compound, symmetry, system, measured, theory, result
wurtzite AlN, P63mc, "+1.6% biaxial strain in the (10-10) plane, other dimensions held", "unstrained AlN (wurtzite, P63mc): band gap 6.28 eV (300 K)", GW (G0W0 from PBE), "computed direct gap Eg,dir 5.810 eV"
GeSc4Te7, "P-3m1, No. 164", -, -, vdW-DF-cx, effective mass of electrons 0.65 mₑ